Relaxed structures from a DFT study of In on Si's site at the Si core of the Frank partial of vacancy type in SiC (P63mc)

They can include metastable forms and reference structures, such as a clean host or a free molecule. Learned potentials proposed many of the starting structures, and made any amorphous part.

The defect in the perfect supercell (C384InSi383, charge -1), relaxed in r2SCAN:
768
Lattice="15.992 -20.1532 0 15.992 20.1532 0 0 0 12.3107" pbc="T T T"
Si 17.769 -17.622 -0.001
C 10.661 -13.227 0
C 15.992 -13.22 -0.001
Si 14.215 -12.593 0
Si 19.547 -12.593 -0.001
C 8.886 -10.703 -0.001
C 14.215 -10.698 0
C 19.546 -10.698 0
Si 10.662 -10.078 -0.001
Si 15.993 -10.076 0
Si 21.323 -10.077 -0.001
C 10.664 -8.19 -0.001
C 15.993 -8.187 0
C 21.322 -8.188 0
Si 12.44 -7.558 0
Si 17.769 -7.557 0
Si 23.1 -7.558 0
C 12.443 -5.663 -0.001
C 17.77 -5.663 0
C 23.098 -5.664 0
Si 5.343 -5.043 -0.001
Si 10.666 -5.04 -0.001
Si 15.993 -5.039 0
Si 21.323 -5.04 0
C 10.67 -3.152 -0.001
C 15.994 -3.151 0
C 21.32 -3.151 0
Si 3.598 -2.532 0
Si 14.217 -2.52 0
Si 19.546 -2.52 0
Si 24.874 -2.521 0
C 3.558 -0.625 0.003
C 8.889 -0.626 -0.001
C 14.217 -0.626 0
C 19.545 -0.626 0
C 24.874 -0.625 -0.001
Si 5.33 -0.003 0
Si 10.663 -0.002 -0.001
Si 15.993 -0.002 0
Si 21.323 -0.002 0
Si 26.655 -0.003 -0.001
C 5.336 1.891 -0.001
C 10.664 1.887 0
C 15.993 1.886 0
C 21.322 1.887 0
C 26.653 1.888 -0.001
Si 12.439 2.517 0
Si 17.769 2.518 0
Si 23.1 2.517 0
Si 28.433 2.518 -0.001
C 7.111 4.415 -0.001
C 12.439 4.411 0
C 17.769 4.411 0
C 23.1 4.412 0
C 28.43 4.416 -0.001
Si 10.662 5.035 0
Si 15.992 5.036 0
Si 21.323 5.036 0
Si 26.654 5.037 -0.001
C 10.661 6.923 0
C 15.992 6.923 0
C 21.323 6.923 -0.001
Si 8.885 7.556 0
Si 14.216 7.555 0
Si 19.546 7.556 0
Si 24.877 7.556 -0.001
C 14.215 9.447 -0.001
C 19.547 9.448 -0.001
C 8.884 9.451 0
Si 10.661 10.074 -0.001
Si 15.993 10.075 -0.001
C 10.66 11.962 -0.001
Si 17.77 12.599 -0.001
C 17.769 14.489 -0.001
Si 15.104 -17.622 1.538
C 15.102 -15.726 1.538
Si 13.326 -15.112 1.538
Si 18.66 -15.11 1.538
C 13.326 -13.223 1.538
C 18.659 -13.221 1.538
Si 11.55 -12.595 1.538
Si 16.881 -12.593 1.538
C 11.55 -10.7 1.539
C 16.881 -10.698 1.539
C 22.211 -10.7 1.539
Si 7.997 -10.08 1.538
Si 13.327 -10.076 1.539
Si 18.658 -10.076 1.539
C 8 -8.193 1.538
C 13.328 -8.188 1.539
C 18.658 -8.187 1.539
C 23.987 -8.189 1.538
Si 9.775 -7.559 1.538
Si 15.104 -7.557 1.539
Si 20.435 -7.558 1.539
Si 25.766 -7.558 1.538
C 9.781 -5.665 1.538
C 15.106 -5.663 1.539
C 20.434 -5.663 1.538
C 25.763 -5.664 1.538
Si 8.003 -5.042 1.538
Si 13.329 -5.04 1.539
Si 18.658 -5.039 1.539
Si 23.988 -5.04 1.538
C 2.894 -3.23 1.537
C 8.012 -3.153 1.538
C 13.331 -3.151 1.539
C 18.657 -3.151 1.539
C 23.983 -3.151 1.538
C 29.317 -3.15 1.537
Si 6.233 -2.524 1.537
Si 11.554 -2.521 1.538
Si 16.881 -2.52 1.539
Si 22.21 -2.52 1.538
Si 27.545 -2.522 1.537
C 6.225 -0.626 1.538
C 11.553 -0.626 1.538
C 16.881 -0.626 1.539
C 22.21 -0.626 1.538
C 27.54 -0.625 1.538
C 0.89 -0.384 1.537
Si 2.669 0.043 1.537
Si 7.997 -0.003 1.538
Si 13.328 -0.002 1.539
Si 18.658 -0.002 1.539
Si 23.988 -0.002 1.538
Si 29.326 -0.008 1.538
C 2.689 1.931 1.538
C 7.999 1.888 1.538
C 13.328 1.886 1.539
C 18.658 1.886 1.539
C 23.988 1.887 1.538
C 29.32 1.889 1.538
Si 4.453 2.537 1.538
Si 9.774 2.517 1.538
Si 15.104 2.517 1.539
Si 20.435 2.518 1.539
Si 25.767 2.517 1.538
C 4.452 4.43 1.538
C 9.774 4.412 1.539
C 15.104 4.411 1.539
C 20.434 4.412 1.539
C 25.765 4.413 1.538
Si 7.997 5.037 1.538
Si 13.327 5.036 1.539
Si 18.658 5.036 1.539
Si 23.989 5.036 1.538
C 7.997 6.926 1.538
C 13.327 6.923 1.538
C 18.658 6.923 1.538
C 23.989 6.924 1.538
Si 6.22 7.558 1.538
Si 11.55 7.555 1.538
Si 16.881 7.556 1.538
Si 22.212 7.555 1.538
C 11.549 9.449 1.538
C 16.881 9.448 1.538
C 22.213 9.448 1.538
Si 7.996 10.076 1.538
Si 13.327 10.075 1.538
Si 18.658 10.076 1.538
C 13.326 11.96 1.538
C 18.662 11.96 1.538
Si 15.104 12.598 1.538
Si 20.448 12.581 1.538
C 15.103 14.488 1.537
C 20.467 14.454 1.538
Si 13.331 15.116 1.537
Si 18.696 15.1 1.537
In 16.885 17.64 1.536
Si 15.991 -20.109 3.078
C 15.981 -18.222 3.095
Si 17.769 -17.622 3.077
C 17.77 -15.726 3.078
Si 15.991 -15.11 3.079
C 10.661 -13.227 3.078
C 15.992 -13.22 3.078
C 21.325 -13.222 3.079
Si 14.215 -12.593 3.078
Si 19.547 -12.593 3.078
C 8.886 -10.703 3.078
C 14.215 -10.698 3.078
C 19.546 -10.698 3.078
Si 10.662 -10.078 3.078
Si 15.992 -10.076 3.078
Si 21.323 -10.077 3.078
C 10.664 -8.19 3.078
C 15.993 -8.187 3.078
C 21.322 -8.188 3.077
Si 7.112 -7.561 3.078
Si 12.44 -7.558 3.078
Si 17.769 -7.557 3.078
Si 23.1 -7.558 3.077
C 7.121 -5.669 3.08
C 12.443 -5.664 3.078
C 17.77 -5.663 3.077
C 23.098 -5.664 3.077
Si 5.343 -5.043 3.076
Si 10.666 -5.04 3.078
Si 15.993 -5.039 3.078
Si 21.323 -5.04 3.077
Si 26.654 -5.039 3.077
C 5.378 -3.154 3.096
C 10.67 -3.152 3.078
C 15.994 -3.151 3.078
C 21.32 -3.151 3.077
C 26.646 -3.151 3.077
Si 3.598 -2.532 3.074
Si 8.892 -2.522 3.079
Si 14.218 -2.52 3.078
Si 19.546 -2.52 3.077
Si 24.874 -2.521 3.076
C 3.558 -0.625 3.072
C 8.889 -0.626 3.077
C 14.217 -0.626 3.078
C 19.545 -0.626 3.077
C 24.874 -0.625 3.077
C 30.209 -0.625 3.08
Si 5.33 -0.003 3.075
Si 10.663 -0.002 3.077
Si 15.993 -0.002 3.078
Si 21.323 -0.002 3.077
Si 26.655 -0.003 3.076
C 5.336 1.891 3.077
C 10.664 1.887 3.078
C 15.993 1.886 3.078
C 21.322 1.887 3.077
C 26.653 1.888 3.077
Si 7.109 2.518 3.078
Si 12.439 2.517 3.078
Si 17.769 2.518 3.078
Si 23.1 2.517 3.077
Si 28.433 2.518 3.077
C 7.111 4.415 3.078
C 12.439 4.411 3.078
C 17.769 4.411 3.078
C 23.1 4.412 3.077
C 28.43 4.416 3.078
Si 5.334 5.042 3.078
Si 10.662 5.035 3.077
Si 15.992 5.036 3.077
Si 21.323 5.036 3.077
Si 26.654 5.037 3.077
C 10.661 6.924 3.077
C 15.992 6.923 3.077
C 21.323 6.923 3.078
Si 8.885 7.556 3.078
Si 14.215 7.555 3.077
Si 19.546 7.556 3.077
Si 24.877 7.556 3.078
C 14.215 9.447 3.077
C 19.547 9.448 3.077
C 8.884 9.451 3.077
Si 10.662 10.074 3.077
Si 15.993 10.075 3.077
Si 21.325 10.071 3.079
C 10.66 11.962 3.077
C 15.991 11.959 3.078
C 21.33 11.953 3.081
Si 12.439 12.594 3.077
Si 17.77 12.599 3.076
C 12.436 14.487 3.077
C 17.77 14.489 3.075
Si 15.973 15.1 3.106
Si 14.196 17.62 3.11
C 15.88 16.924 3.264
Si 15.099 -17.616 4.623
C 15.099 -15.723 4.622
Si 13.324 -15.111 4.618
Si 18.658 -15.112 4.617
C 13.325 -13.222 4.617
C 18.659 -13.222 4.617
Si 11.549 -12.595 4.616
Si 16.881 -12.593 4.617
C 11.55 -10.7 4.617
C 16.881 -10.698 4.617
C 22.211 -10.7 4.617
Si 7.997 -10.079 4.617
Si 13.327 -10.077 4.617
Si 18.658 -10.076 4.617
C 8 -8.192 4.618
C 13.328 -8.188 4.617
C 18.657 -8.188 4.616
C 23.987 -8.19 4.616
Si 9.775 -7.559 4.617
Si 15.104 -7.557 4.617
Si 20.434 -7.558 4.616
Si 25.765 -7.559 4.616
C 9.78 -5.665 4.618
C 15.106 -5.663 4.617
C 20.433 -5.663 4.616
C 25.761 -5.665 4.615
Si 8.003 -5.04 4.618
Si 13.329 -5.04 4.617
Si 18.658 -5.039 4.616
Si 23.987 -5.04 4.615
C 8.016 -3.152 4.623
C 13.331 -3.151 4.617
C 18.657 -3.151 4.616
C 23.982 -3.151 4.615
C 29.277 -3.155 4.637
C 2.667 -3.148 4.611
Si 6.24 -2.522 4.623
Si 11.555 -2.521 4.617
Si 16.881 -2.52 4.616
Si 22.209 -2.52 4.615
Si 27.524 -2.522 4.626
C 0.885 -0.624 4.613
C 6.226 -0.624 4.617
C 11.553 -0.626 4.616
C 16.881 -0.626 4.616
C 22.209 -0.626 4.616
C 27.537 -0.625 4.617
Si 2.663 -0.008 4.609
Si 7.998 -0.002 4.616
Si 13.328 -0.002 4.616
Si 18.657 -0.002 4.616
Si 23.988 -0.002 4.616
Si 29.321 -0.003 4.614
C 2.665 1.889 4.614
C 8 1.888 4.617
C 13.328 1.886 4.616
C 18.658 1.886 4.616
C 23.987 1.887 4.616
C 29.316 1.892 4.618
Si 4.441 2.518 4.614
Si 9.774 2.517 4.617
Si 15.104 2.517 4.616
Si 20.435 2.517 4.616
Si 25.766 2.517 4.615
C 4.443 4.416 4.615
C 9.775 4.412 4.617
C 15.104 4.411 4.616
C 20.434 4.412 4.616
C 25.765 4.413 4.616
Si 7.997 5.036 4.617
Si 13.327 5.035 4.616
Si 18.658 5.036 4.616
Si 23.989 5.036 4.616
C 7.997 6.926 4.617
C 13.327 6.922 4.616
C 18.658 6.923 4.616
C 23.989 6.924 4.616
Si 6.22 7.558 4.617
Si 11.549 7.554 4.616
Si 16.881 7.555 4.616
Si 22.212 7.555 4.617
C 11.547 9.446 4.616
C 16.882 9.447 4.615
C 22.214 9.447 4.618
Si 7.996 10.075 4.616
Si 13.325 10.07 4.616
Si 18.658 10.075 4.615
C 13.32 11.952 4.617
C 18.659 11.961 4.615
Si 15.098 12.58 4.625
Si 20.435 12.595 4.615
C 15.087 14.453 4.636
C 20.438 14.488 4.614
Si 13.321 15.109 4.622
Si 18.656 15.118 4.611
Si 16.86 17.621 4.641
Si 3.554 -2.521 6.149
C 15.989 -18.261 6.155
Si 17.768 -17.635 6.153
C 17.768 -15.736 6.154
Si 15.992 -15.11 6.157
C 10.661 -13.227 6.155
C 15.994 -13.221 6.156
C 21.323 -13.226 6.155
Si 14.216 -12.594 6.155
Si 19.547 -12.595 6.155
C 8.886 -10.703 6.156
C 14.216 -10.699 6.155
C 19.546 -10.699 6.155
Si 10.662 -10.078 6.155
Si 15.993 -10.076 6.155
Si 21.323 -10.077 6.155
C 10.664 -8.189 6.156
C 15.993 -8.187 6.155
C 21.322 -8.189 6.155
Si 7.109 -7.558 6.155
Si 12.44 -7.558 6.156
Si 17.77 -7.557 6.155
Si 23.099 -7.558 6.155
C 7.112 -5.664 6.155
C 12.443 -5.663 6.156
C 17.77 -5.663 6.155
C 23.096 -5.664 6.154
Si 5.331 -5.039 6.153
Si 10.666 -5.04 6.156
Si 15.994 -5.039 6.155
Si 21.322 -5.039 6.154
Si 26.647 -5.041 6.156
C 5.338 -3.15 6.155
C 10.671 -3.151 6.157
C 15.995 -3.151 6.155
C 21.319 -3.151 6.154
C 26.633 -3.153 6.16
Si 8.895 -2.52 6.158
Si 14.219 -2.52 6.155
Si 19.544 -2.52 6.155
Si 24.867 -2.521 6.157
C 3.556 -0.624 6.153
C 8.89 -0.625 6.156
C 14.217 -0.626 6.155
C 19.545 -0.626 6.155
C 24.872 -0.625 6.155
C 30.204 -0.626 6.155
Si 0 -0.002 6.151
Si 5.331 -0.003 6.154
Si 10.664 -0.002 6.155
Si 15.993 -0.002 6.155
Si 21.322 -0.002 6.155
Si 26.652 -0.002 6.155
C 5.332 1.888 6.154
C 10.664 1.887 6.155
C 15.993 1.886 6.155
C 21.322 1.886 6.155
C 26.65 1.888 6.156
Si 7.107 2.517 6.155
Si 12.439 2.517 6.155
Si 17.77 2.517 6.155
Si 23.1 2.518 6.155
Si 28.429 2.518 6.155
C 7.108 4.413 6.155
C 12.439 4.411 6.155
C 17.77 4.411 6.155
C 23.099 4.412 6.155
C 28.428 4.416 6.155
Si 5.33 5.037 6.155
Si 10.662 5.035 6.155
Si 15.993 5.035 6.155
Si 21.323 5.036 6.155
Si 26.653 5.037 6.155
C 10.661 6.923 6.155
C 15.993 6.922 6.155
C 21.323 6.923 6.155
Si 8.885 7.556 6.155
Si 14.215 7.554 6.155
Si 19.546 7.556 6.155
Si 24.877 7.556 6.155
C 8.883 9.45 6.155
C 14.215 9.446 6.155
C 19.547 9.449 6.155
Si 10.661 10.073 6.155
Si 15.994 10.069 6.156
Si 21.324 10.075 6.155
C 10.657 11.96 6.155
C 15.994 11.951 6.158
C 21.325 11.962 6.155
Si 12.435 12.59 6.155
Si 17.768 12.595 6.154
C 12.427 14.482 6.157
C 17.767 14.488 6.154
Si 15.985 15.11 6.157
C 15.987 16.999 6.182
Si 14.208 17.628 6.158
Si 15.104 -17.634 7.693
C 15.102 -15.736 7.693
Si 13.326 -15.115 7.694
Si 18.657 -15.116 7.694
C 13.327 -13.225 7.694
C 18.658 -13.225 7.694
Si 11.55 -12.596 7.694
Si 16.882 -12.592 7.694
C 11.551 -10.701 7.694
C 16.882 -10.697 7.694
C 22.211 -10.702 7.694
Si 7.997 -10.078 7.694
Si 13.328 -10.077 7.694
Si 18.658 -10.076 7.694
C 7.998 -8.19 7.694
C 13.329 -8.188 7.694
C 18.658 -8.187 7.694
C 23.985 -8.191 7.694
Si 9.774 -7.558 7.694
Si 15.105 -7.557 7.694
Si 20.434 -7.557 7.694
Si 25.762 -7.56 7.693
C 9.777 -5.664 7.694
C 15.107 -5.663 7.694
C 20.433 -5.663 7.694
C 25.756 -5.667 7.693
Si 7.998 -5.039 7.693
Si 13.33 -5.039 7.694
Si 18.658 -5.039 7.694
Si 23.983 -5.04 7.693
C 8.003 -3.151 7.693
C 13.334 -3.151 7.694
C 18.657 -3.151 7.694
C 23.975 -3.152 7.693
C 29.305 -3.156 7.692
C 2.668 -3.15 7.692
Si 6.221 -2.521 7.693
Si 11.558 -2.52 7.694
Si 16.882 -2.52 7.694
Si 22.205 -2.52 7.694
Si 27.532 -2.523 7.693
C 0.888 -0.623 7.692
C 6.222 -0.625 7.693
C 11.554 -0.625 7.694
C 16.881 -0.626 7.694
C 22.208 -0.625 7.694
C 27.538 -0.626 7.693
Si 2.665 -0.004 7.693
Si 7.997 -0.002 7.693
Si 13.329 -0.002 7.694
Si 18.657 -0.002 7.694
Si 23.986 -0.001 7.694
Si 29.319 -0.003 7.693
C 2.665 1.889 7.693
C 7.998 1.887 7.694
C 13.329 1.886 7.694
C 18.658 1.886 7.694
C 23.986 1.887 7.694
C 29.316 1.889 7.693
Si 4.441 2.517 7.693
Si 9.773 2.517 7.694
Si 15.105 2.517 7.694
Si 20.435 2.517 7.694
Si 25.764 2.518 7.693
C 4.442 4.414 7.694
C 9.774 4.412 7.694
C 15.104 4.411 7.694
C 20.434 4.411 7.694
C 25.763 4.414 7.694
Si 7.996 5.036 7.694
Si 13.327 5.035 7.694
Si 18.658 5.035 7.694
Si 23.988 5.036 7.694
C 7.996 6.925 7.694
C 13.327 6.922 7.694
C 18.659 6.922 7.694
C 23.988 6.925 7.694
Si 6.219 7.556 7.694
Si 11.55 7.554 7.694
Si 16.882 7.553 7.694
Si 22.211 7.556 7.694
C 11.549 9.448 7.694
C 16.883 9.443 7.693
C 22.212 9.45 7.694
Si 7.995 10.074 7.694
Si 13.327 10.071 7.693
Si 18.658 10.075 7.693
C 13.324 11.957 7.693
C 18.659 11.961 7.693
Si 15.103 12.589 7.693
Si 20.434 12.596 7.693
C 15.097 14.48 7.692
C 20.436 14.489 7.693
Si 13.321 15.109 7.692
Si 18.655 15.115 7.693
Si 16.876 17.63 7.691
C 15.989 -18.261 9.231
Si 17.768 -17.636 9.233
C 17.768 -15.736 9.233
Si 15.992 -15.11 9.23
C 10.661 -13.227 9.232
C 15.994 -13.221 9.231
C 21.323 -13.226 9.232
Si 14.216 -12.594 9.232
Si 19.547 -12.595 9.232
C 8.886 -10.703 9.232
C 14.216 -10.699 9.233
C 19.546 -10.699 9.232
Si 10.662 -10.078 9.232
Si 15.993 -10.076 9.233
Si 21.323 -10.077 9.232
C 10.664 -8.19 9.232
C 15.993 -8.187 9.233
C 21.322 -8.189 9.233
Si 7.109 -7.558 9.232
Si 12.44 -7.558 9.232
Si 17.77 -7.557 9.233
Si 23.099 -7.558 9.233
C 7.112 -5.664 9.232
C 12.443 -5.663 9.232
C 17.77 -5.663 9.233
C 23.096 -5.664 9.233
Si 5.331 -5.039 9.233
Si 10.666 -5.04 9.232
Si 15.994 -5.039 9.233
Si 21.322 -5.039 9.233
Si 26.647 -5.041 9.23
C 5.337 -3.15 9.231
C 10.671 -3.151 9.23
C 15.995 -3.151 9.233
C 21.319 -3.151 9.233
C 26.633 -3.153 9.225
Si 3.553 -2.521 9.236
Si 8.895 -2.52 9.229
Si 14.219 -2.52 9.233
Si 19.545 -2.52 9.233
Si 24.866 -2.521 9.229
C 3.555 -0.624 9.232
C 8.89 -0.625 9.231
C 14.217 -0.626 9.233
C 19.545 -0.626 9.233
C 24.872 -0.625 9.232
C 30.204 -0.626 9.23
Si 0 -0.002 9.235
Si 5.33 -0.003 9.233
Si 10.664 -0.002 9.232
Si 15.993 -0.002 9.233
Si 21.322 -0.002 9.233
Si 26.652 -0.002 9.232
C 5.332 1.888 9.232
C 10.664 1.887 9.232
C 15.993 1.886 9.233
C 21.322 1.886 9.233
C 26.65 1.888 9.231
Si 7.107 2.517 9.233
Si 12.439 2.517 9.233
Si 17.77 2.517 9.233
Si 23.099 2.518 9.233
Si 28.429 2.518 9.232
C 7.108 4.413 9.233
C 12.439 4.411 9.233
C 17.77 4.411 9.233
C 23.099 4.412 9.233
C 28.428 4.416 9.232
Si 5.33 5.036 9.233
Si 10.662 5.035 9.232
Si 15.993 5.035 9.233
Si 21.323 5.036 9.233
Si 26.653 5.037 9.232
C 10.661 6.923 9.232
C 15.993 6.922 9.233
C 21.323 6.923 9.232
Si 8.884 7.555 9.232
Si 14.215 7.554 9.232
Si 19.546 7.556 9.233
Si 24.877 7.556 9.232
C 8.883 9.45 9.232
C 14.215 9.445 9.232
C 19.547 9.449 9.232
Si 10.66 10.073 9.232
Si 15.994 10.069 9.23
Si 21.323 10.075 9.232
C 10.657 11.96 9.232
C 15.994 11.951 9.228
C 21.325 11.962 9.232
Si 12.435 12.59 9.231
Si 17.768 12.595 9.232
C 12.427 14.482 9.228
C 17.767 14.488 9.232
Si 15.985 15.11 9.227
C 15.987 16.999 9.201
Si 14.208 17.628 9.226
C 29.277 -3.155 10.747
C 15.087 14.453 10.748
Si 16.857 17.62 10.743
Si 15.099 -17.616 10.763
C 15.099 -15.723 10.764
Si 13.324 -15.111 10.769
Si 18.658 -15.112 10.771
C 13.325 -13.222 10.771
C 18.659 -13.222 10.771
Si 11.549 -12.595 10.771
Si 16.881 -12.593 10.771
C 11.55 -10.7 10.771
C 16.881 -10.698 10.771
C 22.211 -10.7 10.771
Si 7.997 -10.079 10.771
Si 13.327 -10.077 10.771
Si 18.658 -10.076 10.771
C 8 -8.192 10.77
C 13.328 -8.188 10.771
C 18.657 -8.188 10.772
C 23.987 -8.19 10.771
Si 9.775 -7.559 10.771
Si 15.104 -7.557 10.772
Si 20.434 -7.558 10.772
Si 25.765 -7.559 10.771
C 9.78 -5.665 10.77
C 15.106 -5.663 10.772
C 20.433 -5.663 10.772
C 25.761 -5.665 10.771
Si 8.003 -5.04 10.769
Si 13.329 -5.04 10.771
Si 18.658 -5.039 10.772
Si 23.987 -5.04 10.771
C 8.016 -3.152 10.763
C 13.332 -3.151 10.771
C 18.657 -3.151 10.772
C 23.982 -3.151 10.771
C 2.666 -3.149 10.774
Si 6.24 -2.522 10.763
Si 11.555 -2.521 10.771
Si 16.881 -2.52 10.772
Si 22.209 -2.52 10.772
Si 27.524 -2.522 10.76
C 0.884 -0.625 10.772
C 6.226 -0.624 10.769
C 11.553 -0.626 10.771
C 16.881 -0.626 10.772
C 22.209 -0.626 10.772
C 27.537 -0.625 10.769
Si 2.662 -0.009 10.776
Si 7.998 -0.002 10.771
Si 13.328 -0.002 10.772
Si 18.657 -0.002 10.772
Si 23.988 -0.002 10.771
Si 29.32 -0.003 10.772
C 2.665 1.889 10.773
C 8 1.888 10.771
C 13.328 1.886 10.772
C 18.658 1.886 10.772
C 23.987 1.887 10.771
C 29.316 1.892 10.768
Si 4.441 2.518 10.773
Si 9.774 2.517 10.771
Si 15.104 2.517 10.772
Si 20.435 2.517 10.772
Si 25.766 2.517 10.771
C 4.443 4.416 10.772
C 9.775 4.412 10.771
C 15.104 4.411 10.772
C 20.434 4.412 10.772
C 25.765 4.413 10.771
Si 7.997 5.036 10.771
Si 13.327 5.035 10.772
Si 18.658 5.036 10.772
Si 23.989 5.036 10.771
C 7.997 6.926 10.771
C 13.327 6.922 10.772
C 18.658 6.923 10.771
C 23.989 6.924 10.771
Si 6.22 7.558 10.771
Si 11.549 7.554 10.771
Si 16.881 7.555 10.772
Si 22.212 7.555 10.771
C 11.547 9.446 10.771
C 16.882 9.447 10.771
C 22.214 9.447 10.769
Si 7.996 10.075 10.771
Si 13.324 10.07 10.771
Si 18.658 10.075 10.771
C 13.32 11.952 10.769
C 18.659 11.961 10.771
Si 15.098 12.58 10.761
Si 20.435 12.595 10.772
C 20.438 14.488 10.772
Si 13.32 15.109 10.763
Si 18.655 15.118 10.775
C 15.879 16.923 12.121
Si 15.991 -20.11 12.307
C 15.981 -18.222 12.29
C 17.77 -15.726 12.309
Si 15.991 -15.11 12.308
C 21.325 -13.222 12.309
Si 7.112 -7.561 12.309
C 7.121 -5.669 12.307
Si 26.654 -5.04 12.309
C 5.378 -3.154 12.289
C 26.646 -3.151 12.309
Si 8.892 -2.522 12.308
C 30.209 -0.625 12.306
Si 7.109 2.518 12.309
Si 5.334 5.042 12.309
Si 21.325 10.071 12.308
C 15.991 11.959 12.307
C 21.33 11.953 12.305
Si 12.439 12.594 12.309
C 12.436 14.487 12.308
Si 15.973 15.099 12.279
Si 14.195 17.62 12.274
